Computed values

Ge2SiS6 (space group P42/m) | r²SCAN+rVV10 | magnetic moment: 0.00 μB/atom
rhombohedral In2GdO4 (space group R3m, rhombohedral) | r²SCAN | magnetic moment: 0.00 μB/atom
rhombohedral ScSbS3 (space group R3c, rhombohedral) | r²SCAN+rVV10 | magnetic moment: 0.00 μB/atom
orthorhombic WHfN3 (space group Pnma, orthorhombic) | r²SCAN | magnetic moment: 0.00 μB/atom
triclinic MnFe3O10P2 (space group P-1, triclinic) | r²SCAN+U | magnetic moment: 0.00 μB/atom
hexagonal NbCo2Si (space group P63/mmc, hexagonal) | r²SCAN | magnetic moment: 0.00 μB/atom
tetragonal InCoCuO4 (space group P4122, tetragonal) | r²SCAN+U | magnetic moment: 0.14 μB/atom
trigonal PtSi2As4 (space group P-3, trigonal) | r²SCAN+rVV10 | magnetic moment: 0.00 μB/atom
trigonal MoNbCo2S6 (space group P3m1, trigonal) | r²SCAN+rVV10 (remark: the magnetic order is undecided) | magnetic moment: 0.10 μB/atom
orthorhombic RuCu2Te3 (space group Cmc21, orthorhombic) | r²SCAN+rVV10 | magnetic moment: 0.00 μB/atom
Au3Ru2Mo3O15 (space group P3) | r²SCAN | magnetic moment: 0.00 μB/atom
monoclinic Fe2Bi2O5 (space group Cc, monoclinic) | r²SCAN+U+rVV10 | magnetic moment: 0.00 μB/atom